## amorphous HfO2 with 6.7 OH/nm², HfCl4 adsorbed on a full inhibitor layer of imidazole (bound by imidazole + OH* → C3H3N2* + H2O; 3.3 per nm²), 1.19 nm² cell
transition-state theory on optB88-vdW//r2SCAN+rVV10 results
remark: not checked against measurements; one patch of a glass that a learned potential made; with estimated vibrations
Arrhenius activation energy for molecular desorption (250 °C): 2.21 eV
log10 k_des (k_des in s⁻¹) for desorption of the intact molecule at 150 °C: -7.8
log10 k_des (k_des in s⁻¹) for desorption of the intact molecule at 250 °C: -2.8
log10 k_des (k_des in s⁻¹) for desorption of the intact molecule at 350 °C: 0.6

## bare Mo(110) surface, reaction MoF6 → MoF4* + F* + F* at a full inhibitor layer of trimethoxy(propyl)silane (bound by Si(nPr)(OMe)3 → SiC5H13O2* + CH2O* + ½ H2; 2.0 per nm²), 1.54 nm² cell, gas at 10 Pa
transition-state theory on rev-vdW-DF2//r2SCAN+rVV10 results
remark: not checked against measurements; from a constrained structure, not a true saddle; the adsorbed precursor is ionized, so this holds only at about one per cell; the inhibitors move aside, over an unknown barrier; the rate leaves out the wait in a deeper state, so may be far too fast; the top may be a constrained point on the way into the layer; with estimated vibrations
log10 of the forward rate constant from the adsorbed state (s⁻¹) at 400 °C: 9.3

## TiN(111), with a full layer of NH in the places of the next N, reaction N-H* + Hf(OtBu)4 → N-Hf(OtBu)3* + tBuOH (Hf(OtBu)4 = tetrakis(tert-butoxo)hafnium), 1.47 nm² cell, gas at 10 Pa
transition-state theory on rev-vdW-DF2//r2SCAN+rVV10 results
remark: this method missed its lab check on sticking probabilities; the saddle covers only part of the step
k_B T² d ln k/dT for the reaction from the adsorbed state at 250 °C: 0.93 eV
log10 of the forward rate constant from the adsorbed state (s⁻¹) at 250 °C: 1.3
log k_b (base 10, backward reaction, s⁻¹) at 250 °C: 9.9
log10 of the fraction of impinging molecules that react at 250 °C: -11.1

## bare Ru(0001) surface, reaction C4H11OSi* → CH2* + C3H9OSi* at a full inhibitor layer of methoxytrimethylsilane (bound by SiMe3(OMe) → SiC4H11O* + ½ H2; 2.5 per nm²), 1.57 nm² cell
transition-state theory on rev-vdW-DF2//r2SCAN+rVV10 results
remark: r2SCAN+rVV10 missed its lab check on layers' densities and losses; an unconfirmed saddle; some of the layer's molecules broke further as it was packed; the products may lie far above their lowest places; with estimated vibrations
log k_b (base 10, backward reaction, s⁻¹) at 250 °C: 5.8

## amorphous SiO2 with 4.1 OH/nm², H2O adsorbed on a full inhibitor layer of butyl(dimethylamino)dimethylsilane (bound by SiMe2(nBu)(NMe2) + H* → SiC6H15* + C2H7N; 2.1 per nm²), 1.45 nm² cell
transition-state theory on optB88-vdW//r2SCAN+rVV10 results
remark: r2SCAN+rVV10 missed its lab check on layers' densities and losses; one patch of a glass that a learned potential made; the slab has a lower form
Arrhenius activation energy for molecular desorption (250 °C): 0.39 eV
log10 k_des (k_des in s⁻¹) for desorption of the intact molecule at 150 °C: 12.1
log10 k_des (k_des in s⁻¹) for desorption of the intact molecule at 250 °C: 13.0

## bare W(110) surface, reaction W-[C4H11Si]* + HfCl4 → W-HfCl3* + [C4H11Si]Cl at a full inhibitor layer of butylsilane (bound by SiH3(nBu) → SiC4H11* + ½ H2; 4.7 per nm²), 1.48 nm² cell
r2SCAN+rVV10 results
remark: not checked against measurements; from a constrained structure, not a true saddle
E_TS relative to the separated reactants: 2.72 eV
E_a from the adsorbed state: 3.08 eV

## a-MoO3 with 4.1 OH/nm² (Mo native oxide model), reaction C6H6N* + H2 → aniline + H* at a full inhibitor layer of aniline (bound by aniline + OH* → C6H6N* + H2O; 2.7 per nm²), 1.46 nm² cell
HSE06-D3(BJ)//r2SCAN+rVV10 results
remark: r2SCAN+rVV10 missed its lab check on layers' densities and losses; one patch of a glass that a learned potential made
ΔE_r for forming the adsorbed products from the non-interacting reactants: 0.38 eV

## bare Cu(111) surface, reaction [C4H9S]* + Ta(NtBu)(NMe2)3 → NMe2* + [C4H9S]Ta(NtBu)(NMe2)2 (Ta(NtBu)(NMe2)3 = (tert-butylimido)tris(dimethylamido)tantalum) at a full inhibitor layer of butanethiol (bound by BuSH → C4H9S* + ½ H2; 6.1 per nm²), 1.48 nm² cell, gas at 10 Pa
transition-state theory on rev-vdW-DF2//r2SCAN+rVV10 results
remark: not checked against measurements; a surface atom is drawn up, over an unknown barrier; an inhibitor lifts off the surface, over an unknown barrier; from a constrained structure, not a true saddle; with estimated vibrations
k_B T² d ln k/dT for the reaction from the adsorbed state at 250 °C: 2.91 eV
log10 of the forward rate constant from the adsorbed state (s⁻¹) at 250 °C: -17.6
log10 of the fraction of impinging molecules that react at 250 °C: -33.4